First-principles data

[PBEsol] Fr2MoCl6 in Fm-3m, neutral Cl vacancy (V(Cl)), calculated in a cell of 36 atoms: density of states within about 0.4 eV of the Fermi energy = 0.445 states/eV per atom, spin polarization near the Fermi level = 99.93 %, net μ_spin per cell = 9 Bohr magnetons, maximum local spin moment = 1.600 Bohr magnetons